Computed values

Q: What does r2SCAN shifted to the HSE06 gap give for In2Mo2O7(SeO3)2·H2O (C2/c, monoclinic)?
A: The onset of direct absorption at 1 per μm is 4.53 eV, the computed onset above band gap is 0.04 eV, the onset of direct absorption at 10 per μm is 5.11 eV, the direct absorption at 589 nm is 0.00 per μm and the efficiency of an ideal solar cell 0.5 μm thick by direct absorption is 0.0 %.